Computed values

crystal  space group  case  functional  remark  result
CuAlGeSiP4  Pc  -  HSE06 hybrid DFT  -  computed least direct gap 1.19 eV; computed band gap with spin-orbit coupling 0.98 eV
LiAsN2  I-42d  -  r2SCAN+rVV10  -  bulk modulus 116 GPa
PdW4S8  P63mc  -  r2SCAN meta-GGA  -  density 7.48 g/cm³; energy above competing phases 84 meV/atom; cohesive energy 5.34 eV/atom
InAlSe2  C2/c  -  DD-r2SCANH with spin-orbit coupling  -  computed band gap 0.77 eV
Ni2InSb  P-6m2  -  r2SCAN meta-GGA  -  density 8.61 g/cm³; energy above competing phases 41 meV/atom; cohesive energy 3.77 eV/atom; states at Fermi level 0.50 per eV per atom
(112) Rh4Zn2SnGe surface  P4/mmm  -  r2SCAN+rVV10  -  work function 4.94 eV
ZrNb2S7  P21/m  -  r2SCAN+rVV10  -  energy of formation -1.27 eV/atom
(010) CuBS2 surface  Pna21  -  r2SCAN+rVV10  -  surface energy 0.54 J/m2
potassium thioantimonate (K3SbS4)  Cmc21  -  r2SCAN+rVV10  -  bulk modulus 19 GPa
TiPd8  I4/mmm  -  r2SCAN meta-GGA  −2.05 eV on another face  adsorption energy of CO by r2SCAN -1.78 eV
KAg3GaTa3O12  R-3m  -  r2SCAN meta-GGA  -  volume 13.8 Å³/atom
Ca3Sn2O7  Cmc21  (100) surface  r2SCAN meta-GGA  -  ionization energy 4.89 eV
zinc nitride (Zn3N2)  R-3m  -  r2SCAN meta-GGA  -  bulk modulus 128 GPa
(10-11) Y2Zn16Al surface  R3m  -  r2SCAN meta-GGA  -  surface energy 1.25 J/m2
K2Ag8MnAl5F28  P4/m  -  HSE06 hybrid DFT  -  computed least direct gap 3.10 eV
scheelite-type sodium perrhenate  -  -  HSE06 hybrid DFT  -  computed least direct gap 5.05 eV
NiReSbO7  P-3  -  r2SCAN+U+rVV10  -  net moment 0.00 μB/atom
(110) half-Heusler LiGaSn surface  -  -  r2SCAN meta-GGA  -  work function 3.70 eV
Bi2Zr2O7  Fd-3m  -  r2SCAN meta-GGA  -  density 7.67 g/cm³; energy above competing phases 75 meV/atom; cohesive energy 5.81 eV/atom
Ta3B4  Immm  neutral B vacancy (V_B)  r2SCAN with the RPA's correction  -  energy of a vacancy of the most electronegative element with the RPA's correction 0.88 eV
ScInSe3  Cmc21  -  rev-vdW-DF2  -  energy of formation -1.06 eV/atom
InHf3N5  Cmcm  -  r2SCAN meta-GGA  -  volume 12.3 Å³/atom
lutetium pyrogermanate (Lu2Ge2O7)  C2/m  (110) slab  r2SCAN meta-GGA  -  ionization energy 7.10 eV
beta-indium monoselenide  -  -  r2SCAN meta-GGA  -  net moment 0.00 μB/atom